Simulation summary

formula & case & theory & remark & frozen-ion polarizability normal to the layers per area divided by the vacuum permittivity ε_0 (slope of potential jump vs. field) [angstrom] \\
\hline
an antiparallel bilayer of PtS2 in AbC AcB stacking & sites lettered from the bottom, anions in capitals, in an applied vertical field D/ε0, positive upward, atoms held fixed & r2SCAN+rVV10 & not checked against measurements & 9.12 \\